Simulation summary

compound	space group	theory	result
SrAg2SiS4	I222	r2SCAN	rms vibrational amplitude of Ag in the a direction at 298 K 0.123 Å; root-mean-square displacement of silver atoms along b at 298 K 0.150 Å; r.m.s. amplitude of thermal vibration of Ag along the c-axis at T = 298 K 0.203 Å; rms vibrational amplitude of Sr in the a direction at 298 K 0.144 Å; root-mean-square displacement of strontium atoms along b at 298 K 0.133 Å; r.m.s. amplitude of thermal vibration of Sr along the c-axis at T = 298 K 0.106 Å
TeOF2	P2_1	r²SCAN+rVV10	rms vibrational amplitude of F in the a direction at 298 K 0.160 Å; root-mean-square displacement of fluorine atoms along b at 298 K 0.155 Å; r.m.s. amplitude of thermal vibration of F along the c-axis at T = 298 K 0.158 Å
Ba2InAlSe5	Cmc21	r²SCAN+rVV10	rms vibrational amplitude of Ba in the a direction at 298 K 0.094 Å; root-mean-square displacement of barium atoms along b at 298 K 0.125 Å; r.m.s. amplitude of thermal vibration of Ba along the c-axis at T = 298 K 0.120 Å; rms vibrational amplitude of In in the a direction at 298 K 0.100 Å; root-mean-square displacement of indium atoms along b at 298 K 0.150 Å; r.m.s. amplitude of thermal vibration of In along the c-axis at T = 298 K 0.119 Å
NiSeO2	P1	r²SCAN+U	rms vibrational amplitude of Ni in the a direction at 298 K 0.111 Å; root-mean-square displacement of nickel atoms along b at 298 K 0.097 Å; r.m.s. amplitude of thermal vibration of Ni along the c-axis at T = 298 K 0.088 Å; rms vibrational amplitude of Se in the a direction at 298 K 0.096 Å; root-mean-square displacement of selenium atoms along b at 298 K 0.104 Å; r.m.s. amplitude of thermal vibration of Se along the c-axis at T = 298 K 0.092 Å
BaCu(TeO3)2	C2/c	r2SCAN	rms vibrational amplitude of Ba in the a direction at 298 K 0.116 Å; rms vibrational amplitude of Cu in the a direction at 298 K 0.121 Å
ScTi2VO6	P1	r²SCAN+U	rms vibrational amplitude of Sc in the a direction at 298 K 0.066 Å; root-mean-square displacement of scandium atoms along b at 298 K 0.064 Å; r.m.s. amplitude of thermal vibration of Sc along the c-axis at T = 298 K 0.068 Å; rms vibrational amplitude of Ti in the a direction at 298 K 0.063 Å; root-mean-square displacement of titanium atoms along b at 298 K 0.062 Å; r.m.s. amplitude of thermal vibration of Ti along the c-axis at T = 298 K 0.062 Å
NbV3O8	Cm	r²SCAN+U	rms vibrational amplitude of Nb in the a direction at 298 K 0.060 Å; root-mean-square displacement of niobium atoms along b at 298 K 0.056 Å; r.m.s. amplitude of thermal vibration of Nb along the c-axis at T = 298 K 0.060 Å; rms vibrational amplitude of V in the a direction at 298 K 0.064 Å; root-mean-square displacement of vanadium atoms along b at 298 K 0.064 Å; r.m.s. amplitude of thermal vibration of V along the c-axis at T = 298 K 0.066 Å
AgAl3As2Te2	P-4m2	r²SCAN+rVV10	r.m.s. amplitude of thermal vibration of Te along the c-axis at T = 298 K 0.112 Å; r.m.s. amplitude of thermal vibration of Te transverse to the c-axis at T = 298 K 0.127 Å
Zn4MnS5	P3m1	r2SCAN	r.m.s. amplitude of thermal vibration of Zn along the c-axis at T = 298 K 0.105 Å; r.m.s. amplitude of thermal vibration of Zn transverse to the c-axis at T = 298 K 0.104 Å; r.m.s. amplitude of thermal vibration of Mn along the c-axis at T = 298 K 0.105 Å; r.m.s. amplitude of thermal vibration of Mn transverse to the c-axis at T = 298 K 0.116 Å; r.m.s. amplitude of thermal vibration of S along the c-axis at T = 298 K 0.093 Å; r.m.s. amplitude of thermal vibration of S transverse to the c-axis at T = 298 K 0.097 Å
Eu(CH3ON)2(HCO2)3	C2	r2SCAN	rms vibrational amplitude of N in the a direction at 298 K 0.227 Å; root-mean-square displacement of nitrogen atoms along b at 298 K 0.147 Å; r.m.s. amplitude of thermal vibration of N along the c-axis at T = 298 K 0.193 Å; rms vibrational amplitude of H in the a direction at 298 K 0.314 Å; root-mean-square displacement of hydrogen atoms along b at 298 K 0.265 Å; r.m.s. amplitude of thermal vibration of H along the c-axis at T = 298 K 0.269 Å
PrBS3	Pna2_1	r2SCAN	rms vibrational amplitude of S in the a direction at 298 K 0.109 Å; root-mean-square displacement of sulfur atoms along b at 298 K 0.102 Å; r.m.s. amplitude of thermal vibration of S along the c-axis at T = 298 K 0.096 Å
BaMo3(BO3)4	C2	r²SCAN+U	rms vibrational amplitude of B in the a direction at 298 K 0.076 Å; root-mean-square displacement of boron atoms along b at 298 K 0.069 Å; r.m.s. amplitude of thermal vibration of B along the c-axis at T = 298 K 0.072 Å; rms vibrational amplitude of O in the a direction at 298 K 0.094 Å; root-mean-square displacement of oxygen atoms along b at 298 K 0.083 Å; r.m.s. amplitude of thermal vibration of O along the c-axis at T = 298 K 0.089 Å
CaSc2MoO6	P1	r²SCAN+U	rms vibrational amplitude of Mo in the a direction at 298 K 0.059 Å; root-mean-square displacement of molybdenum atoms along b at 298 K 0.059 Å; r.m.s. amplitude of thermal vibration of Mo along the c-axis at T = 298 K 0.061 Å; rms vibrational amplitude of O in the a direction at 298 K 0.076 Å; root-mean-square displacement of oxygen atoms along b at 298 K 0.076 Å; r.m.s. amplitude of thermal vibration of O along the c-axis at T = 298 K 0.078 Å
MgSe	R3m	r²SCAN+rVV10	r.m.s. amplitude of thermal vibration of Mg along the c-axis at T = 298 K 0.129 Å; r.m.s. amplitude of thermal vibration of Mg transverse to the c-axis at T = 298 K 0.124 Å; r.m.s. amplitude of thermal vibration of Se along the c-axis at T = 298 K 0.118 Å; r.m.s. amplitude of thermal vibration of Se transverse to the c-axis at T = 298 K 0.116 Å
SrAg(SO4)2	P-1	r2SCAN	rms vibrational amplitude of S in the a direction at 298 K 0.081 Å; root-mean-square displacement of sulfur atoms along b at 298 K 0.089 Å; r.m.s. amplitude of thermal vibration of S along the c-axis at T = 298 K 0.094 Å; rms vibrational amplitude of O in the a direction at 298 K 0.110 Å; root-mean-square displacement of oxygen atoms along b at 298 K 0.117 Å; r.m.s. amplitude of thermal vibration of O along the c-axis at T = 298 K 0.124 Å
BaCu2SnSeS3	P1	r²SCAN+rVV10	rms vibrational amplitude of Sn in the a direction at 298 K 0.099 Å; root-mean-square displacement of tin atoms along b at 298 K 0.118 Å; r.m.s. amplitude of thermal vibration of Sn along the c-axis at T = 298 K 0.099 Å; rms vibrational amplitude of Se in the a direction at 298 K 0.124 Å; root-mean-square displacement of selenium atoms along b at 298 K 0.125 Å; r.m.s. amplitude of thermal vibration of Se along the c-axis at T = 298 K 0.123 Å
Cu2CdSiTeSe3	Cm	r2SCAN	rms vibrational amplitude of Cu in the a direction at 298 K 0.136 Å; root-mean-square displacement of copper atoms along b at 298 K 0.133 Å; r.m.s. amplitude of thermal vibration of Cu along the c-axis at T = 298 K 0.139 Å; rms vibrational amplitude of Cd in the a direction at 298 K 0.124 Å; root-mean-square displacement of cadmium atoms along b at 298 K 0.131 Å; r.m.s. amplitude of thermal vibration of Cd along the c-axis at T = 298 K 0.135 Å
BaFeRhO6	P312	r²SCAN+U	r.m.s. amplitude of thermal vibration of Ba along the c-axis at T = 298 K 0.082 Å; r.m.s. amplitude of thermal vibration of Ba transverse to the c-axis at T = 298 K 0.105 Å; r.m.s. amplitude of thermal vibration of Fe along the c-axis at T = 298 K 0.086 Å; r.m.s. amplitude of thermal vibration of Fe transverse to the c-axis at T = 298 K 0.070 Å; r.m.s. amplitude of thermal vibration of Rh along the c-axis at T = 298 K 0.084 Å; r.m.s. amplitude of thermal vibration of Rh transverse to the c-axis at T = 298 K 0.068 Å
BeGeAsP	I2_12_12_1	r2SCAN	rms vibrational amplitude of Be in the a direction at 298 K 0.089 Å; root-mean-square displacement of beryllium atoms along b at 298 K 0.088 Å; r.m.s. amplitude of thermal vibration of Be along the c-axis at T = 298 K 0.088 Å; rms vibrational amplitude of Ge in the a direction at 298 K 0.075 Å; root-mean-square displacement of germanium atoms along b at 298 K 0.075 Å; r.m.s. amplitude of thermal vibration of Ge along the c-axis at T = 298 K 0.074 Å
ZnAl2Se2S2	C2	r2SCAN	rms vibrational amplitude of Se in the a direction at 298 K 0.098 Å; root-mean-square displacement of selenium atoms along b at 298 K 0.097 Å; r.m.s. amplitude of thermal vibration of Se along the c-axis at T = 298 K 0.093 Å; rms vibrational amplitude of S in the a direction at 298 K 0.090 Å; root-mean-square displacement of sulfur atoms along b at 298 K 0.097 Å; r.m.s. amplitude of thermal vibration of S along the c-axis at T = 298 K 0.098 Å
CaBi2MnO6	R3	r²SCAN+U	r.m.s. amplitude of thermal vibration of Ca along the c-axis at T = 298 K 0.081 Å; r.m.s. amplitude of thermal vibration of Ca transverse to the c-axis at T = 298 K 0.083 Å; r.m.s. amplitude of thermal vibration of Bi along the c-axis at T = 298 K 0.082 Å; r.m.s. amplitude of thermal vibration of Bi transverse to the c-axis at T = 298 K 0.093 Å; r.m.s. amplitude of thermal vibration of Mn along the c-axis at T = 298 K 0.073 Å; r.m.s. amplitude of thermal vibration of Mn transverse to the c-axis at T = 298 K 0.068 Å
YAsS3	Ama2	r²SCAN+rVV10	rms vibrational amplitude of Y in the a direction at 298 K 0.097 Å; root-mean-square displacement of yttrium atoms along b at 298 K 0.110 Å; r.m.s. amplitude of thermal vibration of Y along the c-axis at T = 298 K 0.113 Å; rms vibrational amplitude of As in the a direction at 298 K 0.120 Å; root-mean-square displacement of arsenic atoms along b at 298 K 0.113 Å; r.m.s. amplitude of thermal vibration of As along the c-axis at T = 298 K 0.141 Å
Cu2HgSnSe2S2	C2	r2SCAN	rms vibrational amplitude of Sn in the a direction at 298 K 0.098 Å; root-mean-square displacement of tin atoms along b at 298 K 0.103 Å; r.m.s. amplitude of thermal vibration of Sn along the c-axis at T = 298 K 0.103 Å; rms vibrational amplitude of Se in the a direction at 298 K 0.111 Å; root-mean-square displacement of selenium atoms along b at 298 K 0.109 Å; r.m.s. amplitude of thermal vibration of Se along the c-axis at T = 298 K 0.108 Å
BaAu2SnSe3S	P1	r²SCAN+rVV10	rms vibrational amplitude of S in the a direction at 298 K 0.147 Å; root-mean-square displacement of sulfur atoms along b at 298 K 0.124 Å; r.m.s. amplitude of thermal vibration of S along the c-axis at T = 298 K 0.156 Å